Crystal  Space group  Functional  Result
W3Ti2C5  Amm2  AM05  density of states within about 0.2 eV of the Fermi energy 0.736 states/eV per atom
CrB-type tungsten monoboride  -  HSE06  lowest optical-branch frequency at the BZ center (negative for an imaginary mode) 159.6 1/cm